First-principles data

- BaCO₃ (101) contacted by PtAl (100): r2SCAN+rVV10 with HSE06 band edges (remark: this method failed a lab check: a barrier's change between two metals on one substrate) n-SBH 2.35 eV, p-SBH 3.92 eV
- Au(111) on BeO(11−20) (wurtzite structure): r2SCAN+rVV10 (remark: this method failed a lab check: a work of adhesion's change between two substrates) reversible work per unit area to separate the interface into two free surfaces 0.49 J m⁻², adhesion energy Wad (capped at twice the metal's surface energy) 0.49 J m⁻², angle of contact 127 deg
- B in place of Si at the interface of CoSi(001) on Si(001), 1.35×10¹⁴ per cm²: DFT (r2SCAN) (remark: the contact is strongly strained; the reference site may not be converged; an idealized interface; this method failed its lab check) ΔE_seg (bulk Si → interface) -0.75 eV, energy to transfer the dopant from the CoSi interior to the interface -1.19 eV, partitioning energy (bulk CoSi minus bulk Si) 0.44 eV
- GeSe (100) contacted by ScPt (110): r2SCAN+rVV10 with HSE06 band edges (remark: this method failed a lab check: a barrier's change between two metals on one substrate) n-SBH 0.63 eV, p-SBH 0.70 eV